Calculated properties

HISS predicts that a Ga dangling bond (backed by three N) with added NH2 near the interface of HfO2 on GaN(0001) (depth 0.7 Å in the GaN, Ga-polar (0001) face against HfO2, interface 1) (remark: one site in one model; the site was built around H, so may be tight; a lower structure may be missing; its depth differs with its charge; not checked against measurements) has an E_b (positive if bound) relative to an isolated NH2 radical at fixed charge +1 of 1.51 eV.